With r2SCAN, we obtain for orthorhombic Ag7 Cd1 Cr8 Hf8 S32(110) (No. 42) a work function φ of 4.7 eV. With r2SCAN, we obtain for orthorhombic Ni1 Pr1 Si2(100) (No. 63) (spin-unpolarized) a work function φ of 3.9 eV. With r2SCAN, we obtain for orthorhombic Al1 Pt2(012) (No. 62) a work function φ of 5.0 eV. With r2SCAN, we obtain for orthorhombic C3 Ce3 Fe1(001) (No. 63) a work function φ of 2.7 eV. Calculations on 1T-PdTe2(10-10) with r2SCAN+rVV10 yield a work function φ of 4.9 eV. Calculations on the (11-20) surface of MnNi4Zn3 (R-3m) with r2SCAN yield a work function φ of 4.7 eV. With r2SCAN, we obtain for orthorhombic Er1 Ge1 Mn1(112) (No. 62) a work function φ of 3.8 eV. With r2SCAN, we obtain for rhombohedral Co3 Mn4(02-21) (No. 148) a work function φ of 4.0 eV. With r2SCAN, we obtain for fluorite-type NbH2(111) a work function φ of 4.2 eV. Calculations on orthorhombic Pb1 Tl5(130) (No. 65) with r2SCAN yield a work function φ of 3.6 eV. Calculations on monoclinic Cd7 Hg8 O16 Rh1(010) (No. 12) with r2SCAN yield a work function φ of 3.7 eV. Calculations on hexagonal Hf2 Sb3 Sc3(10-12) (No. 193) with r2SCAN yield a work function φ of 3.7 eV. With r2SCAN, we obtain for orthorhombic Co3 Ga1 Mn2(110) (No. 65) a work function φ of 4.1 eV. Calculations on the (112) surface of LaAg2Al2 (P4/nmm) with r2SCAN yield a work function φ of 3.7 eV. With r2SCAN, we obtain for tetragonal Pd1 Pt4(101) (No. 87) a work function φ of 5.2 eV. With r2SCAN+rVV10, we obtain for rhombohedral K2 Si1(10-10) (No. 166) a work function φ of 1.8 eV. With r2SCAN, we obtain for monoclinic Ag3 Mg9 Sr1(001) (No. 12) a work function φ of 3.7 eV. Calculations on monoclinic Co1 P1 Zr2(100) (No. 11) (spin-unpolarized) with PBEsol yield a work function φ of 3.9 eV. Calculations on the (100) surface of Ti3B2 (P4/mbm) with r2SCAN yield a work function φ of 3.6 eV. Calculations on tetragonal Ba3 In4 La1(103) (No. 123) with PBEsol yield a work function φ of 2.9 eV. Calculations on tetragonal N1 Zr2(110) (No. 136) with r2SCAN+rVV10 yield a work function φ of 3.4 eV. With PBEsol, we obtain for half-Heusler MgCuBi(110) (No. 216) a work function φ of 4.0 eV. Calculations on the (10-11) surface of GdPt5Sb (R-3) with r2SCAN yield a work function φ of 4.4 eV. With r2SCAN, we obtain for orthorhombic Ta1 Te5(010) (No. 63) a work function φ of 4.1 eV. With r2SCAN+rVV10, we obtain for cubic Pb(311) (No. 225) a work function φ of 3.9 eV. Experimentally, Pb (Fm-3m) has a work function of 4.06 eV (photoelectric). Calculations on hexagonal Ga3 Mg1 Ti5(11-22) (No. 193) with r2SCAN yield a work function φ of 4.0 eV. Calculations on tetragonal Ga5 Ti2(201) (No. 127) with r2SCAN yield a work function φ of 4.1 eV. With r2SCAN, we obtain for NiAs-type ScTe(20-21) a work function φ of 3.1 eV. Calculations on rutile-type WO2(110) with r2SCAN yield a work function φ of 5.0 eV. Measurements on WO2 (P21/c) find a work function of 4.95 eV. With RPBE, we obtain for tetragonal In3 Rh1(100) (No. 136) a work function φ of 3.9 eV. With r2SCAN+rVV10, we obtain for monoclinic Na1 Se3 Sn2(10-1) (No. 12) a work function φ of 4.5 eV. Calculations on tetragonal O1 Pb2 Zr6(101) (No. 128) with r2SCAN yield a work function φ of 4.1 eV.